Calculated properties

## charge-compensated Yb-doped tetragonal ZrO$_{2}$ (P42/nmc) with Yb on 18.8% of cation sites and vacancies on 4.69% of O sites, σ = 0, single SQS configuration, Zr$_{26}$Yb$_{6}$O$_{61}$
r²SCAN+rVV10 results
remark: nearer to cubic than to tetragonal
average Z*$_{Born}$(Yb): 3.93 e
average Z*$_{Born}$(Zr): 5.35 e
average Z*$_{Born}$(O): -2.67 e

## Yb-doped polar orthorhombic Hf$_{0.5}$Zr$_{0.5}$O$_{2}$ (Pca2₁) with Yb on 18.8% of cation sites and charge-compensating vacancies on 4.69% of O sites, σ = 0, single SQS configuration, Hf$_{13}$Zr$_{13}$Yb$_{6}$O$_{61}$
r²SCAN+rVV10 results
remark: the polar phase is strongly distorted
average Z*$_{Born}$(Yb): 3.88 e
average Z*$_{Born}$(Hf): 5.12 e
average Z*$_{Born}$(Zr): 5.23 e
average Z*$_{Born}$(O): -2.59 e